First-principles data

W4Se7Te (space group P3m1), neutral W vacancy (site 3 of 4), 36 atoms per supercell, pure elements as reference / PBE+D3(BJ) / defect formation energy: 3.5 eV
ZrP2 (space group Pnma), (010) slab, d_slab = 7.0 Å / DFT-PBEsol / surface energy: 1.7 J/m²
Al5PAs4 (space group I-4), (100) slab, d_slab = 13.4 Å / HSE06@PBE / theoretical smallest direct gap: 0.959 eV
CoNi2Cu2 (space group I4/mmm) / optB88-vdW / density of states within about 0.2 eV of the Fermi level: 0.728 states/eV per atom / spin polarisation near the Fermi level: -52.66 % / largest spin moment on one atom: 1.607 μB